MACE-MPA-0 (machine-learned potential) run on NaLiSe in R-3m, No. 166 (remark: without LO-TO splitting) finished: highest optical phonon frequency at Γ = 383 cm⁻¹